{"formula": "SiH₂Cl₂* → SiH₂Cl* + Cl* step on Si-terminated NiSi₂(111) at a PF₃ precoverage of 1.7 nm⁻²", "case": "1.15 nm² cell", "xc": "harmonic transition-state theory on rev-vdW-DF2", "remark": "this method missed its lab check on clean surfaces' barriers; an adsorbed state may be short-lived; only an estimate, as no saddle converged", "log10(kf/s⁻¹) at 200 °C": 7.1, "log10(kf/s⁻¹) at 300 °C": 8.0, "log10(kf/s⁻¹) at 400 °C": 8.6, "log10 of the reverse rate coefficient in s⁻¹ per surface site at 300 °C, for unit coverages of the reacting species": -0.9}
{"formula": "elementary step AlH(CH₃)₂* → Al(CH₃)₂* + H* on CoAl(110) (Al/Co termination, Cl precoverage 6.6 nm⁻²)", "case": "0.91 nm² cell", "xc": "harmonic transition-state theory on r2SCAN+rVV10//rev-vdW-DF2", "remark": "the same calculation in rev-vdW-DF2 missed its lab check on clean surfaces' barriers; the slab's lower magnetic state isn't used", "log10(kf/s⁻¹) at 200 °C": 10.8, "log10(kf/s⁻¹) at 300 °C": 11.2, "log10(kf/s⁻¹) at 400 °C": 11.5, "log10 of the reverse rate coefficient in s⁻¹ per surface site at 300 °C, for unit coverages of the reacting species": 8.0, "log10 γ (reaction probability per gas-phase collision with the surface, no blocking by the layer, 300 °C)": 0.0}
{"formula": "Rh(acac)3* → Rh(CH₃C(O)CHC(CH₂)O)(acac)2* + H* on CO-modified Rh(211) (CO coverage 5.6 nm⁻²)", "case": "1.78 nm² cell, acac: acetylacetonate", "xc": "harmonic transition-state theory on rev-vdW-DF2", "remark": "this method missed its lab check on clean surfaces' barriers; may be too fast, as any rise to the separated fragments isn't counted", "log10(kf/s⁻¹) at 200 °C": 8.9, "log10(kf/s⁻¹) at 300 °C": 9.6, "log10(kf/s⁻¹) at 400 °C": 10.1}
{"formula": "surface decomposition of AlClI₂* to AlClI* + I* on the Al termination of Ni₂Al₃(101̄1)", "xc": "harmonic transition-state theory on rev-vdW-DF2", "remark": "this method missed its lab check on barriers", "log10(kf/s⁻¹) at 200 °C": 10.3, "log10(kf/s⁻¹) at 300 °C": 10.7, "log10(kf/s⁻¹) at 400 °C": 11.1, "log10 of the reverse rate coefficient in s⁻¹ per surface site at 300 °C, for unit coverages of the reacting species": 9.7, "log10 of the reaction probability per incident gas molecule at 300 °C": 0.0}
{"formula": "the reaction Ru(hfac)2(CO)2* → Ru(CF3C(O)CC(CF3)O)(hfac)(CO)2* + H* on Ru(0001) precovered with 5.0 H per nm²", "case": "1.59 nm² cell, hfac: hexafluoroacetylacetonate", "xc": "harmonic transition-state theory on rev-vdW-DF2", "remark": "this method missed its lab check on clean surfaces' barriers; the search may have missed a lower arrangement of the layer; may be too fast, as any rise to the separated fragments isn't counted", "log10(kf/s⁻¹) at 200 °C": 5.6, "log10(kf/s⁻¹) at 300 °C": 7.0, "log10(kf/s⁻¹) at 400 °C": 8.0}
{"formula": "decomposition of chemisorbed or physisorbed Hf(NH₃)F to surface-bound Hf(NH₂)F and H on Hf/N-terminated HfN(100)", "xc": "harmonic transition-state theory on optB88-vdW//rev-vdW-DF2", "remark": "the same calculation in rev-vdW-DF2 missed its lab check on barriers; the barrier may be too low, as DFT didn't follow the whole path", "log10(kf/s⁻¹) at 200 °C": 11.9, "log10(kf/s⁻¹) at 300 °C": 12.0, "log10(kf/s⁻¹) at 400 °C": 12.1, "log10 of the reverse rate coefficient in s⁻¹ per surface site at 300 °C, for unit coverages of the reacting species": -5.1}
{"formula": "reaction Co(tmeda)Cl* → Co(tmeda)* + Cl* on Co/Si-terminated CoSi2(110)", "case": "tmeda: tetramethylethylenediamine", "xc": "harmonic transition-state theory on r2SCAN+rVV10//rev-vdW-DF2", "remark": "the same calculation in rev-vdW-DF2 missed its lab check on barriers; only an estimate, as no saddle converged", "log10(kf/s⁻¹) at 200 °C": 13.0, "log10(kf/s⁻¹) at 300 °C": 13.1, "log10(kf/s⁻¹) at 400 °C": 13.1, "log10 of the reverse rate coefficient in s⁻¹ per surface site at 300 °C, for unit coverages of the reacting species": 6.9}
{"formula": "reaction Ti(CH3CH(CH3)O)4* → Ti(CH3CH(CH3)O)3(CH3C(CH3)O)* + H* on Si/Ti-terminated C54-TiSi2(131) (axes a < b < c)", "xc": "harmonic transition-state theory on optB88-vdW//rev-vdW-DF2", "remark": "the same calculation in rev-vdW-DF2 missed its lab check on barriers", "log10(kf/s⁻¹) at 200 °C": 0.3, "log10(kf/s⁻¹) at 300 °C": 2.5, "log10(kf/s⁻¹) at 400 °C": 4.0, "log10 of the reverse rate coefficient in s⁻¹ per surface site at 300 °C, for unit coverages of the reacting species": 5.1, "log10 of the reaction probability per incident gas molecule at 300 °C": 0.0}
{"formula": "reaction SiH3N(CH3)2* → N(CH3)2* + SiH3* on Si-terminated PtSi(011) (axes b < a < c) precovered with 5.1 F per nm²", "case": "1.58 nm² cell", "xc": "harmonic transition-state theory on optB88-vdW//rev-vdW-DF2", "remark": "the same calculation in rev-vdW-DF2 missed its lab check on clean surfaces' barriers; the surface itself rearranges; the layer rearranges into a higher form than its reference, and a lower one may exist; may be too fast, as any rise to the separated fragments isn't counted", "log10(kf/s⁻¹) at 200 °C": 2.3, "log10(kf/s⁻¹) at 300 °C": 3.9, "log10(kf/s⁻¹) at 400 °C": 5.1}
{"formula": "reaction IrCp(CO)* → Ir(CO)* + (Cp)* on Ir(211)", "xc": "harmonic transition-state theory on rev-vdW-DF2", "remark": "this method missed its lab check on barriers; an adsorbate's ring lies on the surface, and has nearly left its metal; the barrier may be far too high, as the top wasn't joined to the reactant; no saddle, as the path falls straight to the products", "log10(kf/s⁻¹) at 200 °C": 9.4, "log10(kf/s⁻¹) at 300 °C": 10.0, "log10(kf/s⁻¹) at 400 °C": 10.5}
{"formula": "reaction Ni(CH2CHCH2)(Cp)* + H* → Ni(CH2CHCH2)* + CpH* on Ni/Si-terminated NiSi(111) precovered with 2.6 H per nm²", "case": "1.16 nm² cell", "xc": "harmonic transition-state theory on rev-vdW-DF2", "remark": "this method missed its lab check on clean surfaces' barriers; the layer rearranges into a higher form than its reference, and a lower one may exist; DFT didn't follow the whole path; may be too fast, as any rise to the separated fragments isn't counted", "log10 of the site-normalized forward rate constant in s⁻¹ at unit coverages, 200 °C": 4.0, "log10 of the site-normalized forward rate constant in s⁻¹ at unit coverages, 300 °C": 5.6, "log10 of the site-normalized forward rate constant in s⁻¹ at unit coverages, 400 °C": 6.7}
{"formula": "the reaction Cu(CH3C(O)CHC(CH2)O)(acac)* → Cu(acac)* + CH3C(O)CHC(CH2)O* on Al/Cu-terminated η2-CuAl(001) (axes b < c < a)", "case": "acac: acetylacetonate", "xc": "harmonic transition-state theory on optB88-vdW//rev-vdW-DF2", "remark": "the same calculation in rev-vdW-DF2 missed its lab check on barriers", "log10(kf/s⁻¹) at 200 °C": -0.3, "log10(kf/s⁻¹) at 300 °C": 2.1, "log10(kf/s⁻¹) at 400 °C": 3.7, "log10 of the reverse rate coefficient in s⁻¹ per surface site at 300 °C, for unit coverages of the reacting species": -4.1}
{"formula": "the reaction CH2CCH* → CH2CC* + H* on Al/Cu-terminated θ-CuAl2(101)", "xc": "harmonic transition-state theory on r2SCAN+rVV10//rev-vdW-DF2", "remark": "the same calculation in rev-vdW-DF2 missed its lab check on barriers", "log10(kf/s⁻¹) at 200 °C": -2.5, "log10(kf/s⁻¹) at 300 °C": 0.3, "log10(kf/s⁻¹) at 400 °C": 2.3, "log10 of the reverse rate coefficient in s⁻¹ per surface site at 300 °C, for unit coverages of the reacting species": 3.5}
{"formula": "ZrF₄* → ZrF₃* + F* on Si-terminated ZrSi₂(021) (c < a < b)", "xc": "harmonic transition-state theory on RPBE//rev-vdW-DF2", "remark": "an earlier saddle may be higher; only an estimate, as no saddle converged; the reactant is unbound in this method, so this means little", "log10(kf/s⁻¹) at 200 °C": 13.0, "log10(kf/s⁻¹) at 300 °C": 13.1, "log10(kf/s⁻¹) at 400 °C": 13.1}
{"formula": "reaction SiN(CH3)2* + H* → HN(CH3)2* + Si* on Si/Ti-terminated Ti5Si3(0001)", "xc": "harmonic transition-state theory on optB88-vdW//rev-vdW-DF2", "remark": "the same calculation in rev-vdW-DF2 missed its lab check on barriers; the program warned about an electronic state; the saddle is only one stage's, and another may be higher; a much lower path may exist; DFT didn't follow the whole path", "log10 of the site-normalized forward rate constant in s⁻¹ at unit coverages, 200 °C": -12.0, "log10 of the site-normalized forward rate constant in s⁻¹ at unit coverages, 300 °C": -7.6, "log10 of the site-normalized forward rate constant in s⁻¹ at unit coverages, 400 °C": -4.4, "log10 of the reverse rate coefficient in s⁻¹ per surface site at 300 °C, for unit coverages of the reacting species": 4.4}
{"formula": "reaction Co(acac)2* → Co(acac)* + acac* on Co/Si-terminated CoSi(100) precovered with 10.2 H per nm²", "case": "1.56 nm² cell, acac: acetylacetonate", "xc": "harmonic transition-state theory on optB88-vdW//rev-vdW-DF2", "remark": "the same calculation in rev-vdW-DF2 missed its lab check on clean surfaces' barriers; DFT didn't follow the whole path; may be too fast, as any rise to the separated fragments isn't counted", "log10(kf/s⁻¹) at 200 °C": -2.4, "log10(kf/s⁻¹) at 300 °C": 0.6, "log10(kf/s⁻¹) at 400 °C": 2.7, "log10 γ (reaction probability per gas-phase collision with the surface, no blocking by the layer, 300 °C)": -4.8}
{"formula": "MoO₂Br₂(ads) → MoO₂Br(ads) + Br(ads) on Mo(321) at an Al precoverage of 5.4 nm⁻²", "case": "1.11 nm² cell", "xc": "harmonic transition-state theory on r2SCAN+rVV10//rev-vdW-DF2", "remark": "the same calculation in rev-vdW-DF2 missed its lab check on clean surfaces' barriers; it may split as it lands; may be too fast, as any rise to the separated fragments isn't counted", "log10(kf/s⁻¹) at 200 °C": 8.0, "log10(kf/s⁻¹) at 300 °C": 8.9, "log10(kf/s⁻¹) at 400 °C": 9.5}
{"formula": "reaction AlH2(iPr-amd)* → AlH2* + iPr-amd* on Al-terminated NiAl(100)", "case": "iPr-amd: N,N'-diisopropylacetamidinate", "xc": "harmonic transition-state theory on r2SCAN+rVV10//rev-vdW-DF2", "remark": "the same calculation in rev-vdW-DF2 missed its lab check on barriers; the barrier may be far too high, as the path may not begin at the reactant's lowest pose", "log10(kf/s⁻¹) at 200 °C": 5.8, "log10(kf/s⁻¹) at 300 °C": 7.2, "log10(kf/s⁻¹) at 400 °C": 8.2, "log10 of the reverse rate coefficient in s⁻¹ per surface site at 300 °C, for unit coverages of the reacting species": 4.0, "log10 of the reaction probability per incident gas molecule at 300 °C": 0.0}
{"formula": "reaction AlH3(N(CH3)3)* → AlH3* + N(CH3)3* on Al/Ir-terminated IrAl(110) precovered with 2.9 PF3 per nm²", "case": "1.02 nm² cell", "xc": "harmonic transition-state theory on optB88-vdW//rev-vdW-DF2", "remark": "the same calculation in rev-vdW-DF2 missed its lab check on clean surfaces' barriers; a bond is so stretched that an adsorbate may be little more than its pieces; it may split as it lands; only an estimate, as no saddle converged; may be too fast, as any rise to the separated fragments isn't counted", "log10(kf/s⁻¹) at 200 °C": 3.5, "log10(kf/s⁻¹) at 300 °C": 5.1, "log10(kf/s⁻¹) at 400 °C": 6.3}
{"formula": "the reaction Al(N(CH3)2)2* → Al(N(CH3)2)* + N(CH3)2* on Al/Ru-terminated RuAl(110)", "xc": "harmonic transition-state theory on rev-vdW-DF2", "remark": "this method missed its lab check on barriers", "log10(kf/s⁻¹) at 200 °C": 8.0, "log10(kf/s⁻¹) at 300 °C": 9.1, "log10(kf/s⁻¹) at 400 °C": 9.9, "log10 of the reverse rate coefficient in s⁻¹ per surface site at 300 °C, for unit coverages of the reacting species": 9.8}
{"formula": "reaction Ni(CH2CHCH2)(Cp)* → Ni(cyclo[CCHCHCHCH])(CH2CHCH2)* + H* on Ni-terminated δ-Ni2Si(100) (axes b < a < c) precovered with 1.9 CH2CHCH2 per nm²", "case": "1.05 nm² cell", "xc": "harmonic transition-state theory on RPBE//rev-vdW-DF2", "remark": "the layer rearranges into a higher form than its reference, and a lower one may exist; an adsorbate's ring lies on the surface, and has nearly left its metal; the barrier may be too high, as the path starts above the reactants' lowest state; may be too fast, as any rise to the separated fragments isn't counted; the reactant is unbound in this method, so this means little", "log10(kf/s⁻¹) at 200 °C": 5.5, "log10(kf/s⁻¹) at 300 °C": 7.0, "log10(kf/s⁻¹) at 400 °C": 8.0}
{"formula": "MoOI₃(ads) → MoI₃(ads) + O(ads) on tetragonal MoSi₂(110) (Mo/Si termination)", "xc": "harmonic transition-state theory on rev-vdW-DF2", "remark": "this method missed its lab check on barriers; the barrier may be far too high, as the top wasn't joined to the reactant; no saddle, as the path falls straight to the products", "log10(kf/s⁻¹) at 200 °C": 3.4, "log10(kf/s⁻¹) at 300 °C": 5.0, "log10(kf/s⁻¹) at 400 °C": 6.1, "log10 of the reverse rate coefficient in s⁻¹ per surface site at 300 °C, for unit coverages of the reacting species": 7.4}
{"formula": "the reaction TaBr5* + H* → TaBr4* + HBr* on Si-terminated TaSi2(10-12) precovered with 13.8 H per nm²", "case": "1.53 nm² cell", "xc": "harmonic transition-state theory on RPBE//rev-vdW-DF2", "remark": "it may split as it lands; the surface itself rearranges; the barrier may be too high, as the path starts above the reactants' lowest state; the layer rearranges into a higher form than its reference, and a lower one may exist; may be too fast, as any rise to the separated fragments isn't counted", "log10 of the site-normalized forward rate constant in s⁻¹ at unit coverages, 200 °C": -3.3, "log10 of the site-normalized forward rate constant in s⁻¹ at unit coverages, 300 °C": -0.4, "log10 of the site-normalized forward rate constant in s⁻¹ at unit coverages, 400 °C": 1.7}
{"formula": "TaF* → Ta* + F* bond scission on Al-terminated Al₃Ta (110) pre-covered with 8.6 F nm⁻²", "case": "1.4 nm² cell", "xc": "harmonic transition-state theory on optB88-vdW//rev-vdW-DF2", "remark": "the same calculation in rev-vdW-DF2 missed its lab check on clean surfaces' barriers; the surface itself rearranges; the layer rearranges into a higher form than its reference, and a lower one may exist; the barrier may be too high, as the path starts above the reactants' lowest state; the saddle has no imaginary mode on a rigid slab; may be too fast, as any rise to the separated fragments isn't counted", "log10(kf/s⁻¹) at 200 °C": -9.8, "log10(kf/s⁻¹) at 300 °C": -5.9, "log10(kf/s⁻¹) at 400 °C": -3.1}